According to r²SCAN+rVV10, the reaction O-H* + SiMe3(NMe2) → O-SiMe3* + HNMe2 (first ligand exchange) on α-cristobalite SiO2(101) with 2.4 OSiMe3 and 2.4 OH per nm² (1.63 nm² cell) has a Bader atomic charge Q(O) of the reacting atom in the transition-state structure of -1.60 e, a Bader atomic charge Q(H) of the reacting atom in the transition-state structure of 0.49 e, a Bader atomic charge Q(Si) of the reacting atom in the transition-state structure of 2.96 e and a Bader atomic charge Q(N) of the reacting atom in the transition-state structure of -1.34 e.